Simulation summary

Compound	Space group	System	Functional	Result
Ti2CuAl9	P-3m1	-	HSE06	lowest optical phonon at the zone centre (negative if imaginary) 36.48 cm⁻¹
CN$_2$V$_3$	Ima2	-	GGA-PBEsol	lowest optical phonon at the zone centre (negative if imaginary) 200.3 cm⁻¹; electron-phonon coupling constant λ 0.279; electrons' mean free path at 300 K 8.110 nm
AgGa$_2$Pd$_2$Y	P$\bar{3}$m1	-	GGA-PBEsol	lowest optical phonon at the zone centre (negative if imaginary) 80.53 cm⁻¹
BaCoO$_8$Si$_2$Sr$_2$	P$\bar{3}$m1	-	MACE-MPA-0 (machine-learned potential)	lowest optical phonon at the zone centre (negative if imaginary) -60.74 cm⁻¹
cubic cadmium fluoride	-	under uniaxial strain of -0.75% in the [111] direction	GGA-PBEsol	lowest optical phonon at the zone centre (negative if imaginary) 215.4 cm⁻¹
AlInAsBi	Pmm2	on the lattice of AlInSbBi	GGA-PBEsol	lowest optical phonon at the zone centre (negative if imaginary) 50.85 cm⁻¹
Cd$_2$PbTe$_3$	Cc	-	GGA-PBEsol	lowest optical phonon at the zone centre (negative if imaginary) 16.77 cm⁻¹; mean electronic relative permittivity 9.540; long-wavelength refractive index (mean over directions) 3.089
lithium peroxide	P4$_2$/mnm	under uniaxial strain of +1.6% in the [100] direction	PET-OMat-S (machine-learned potential)	lowest optical phonon at the zone centre (negative if imaginary) 158.9 cm⁻¹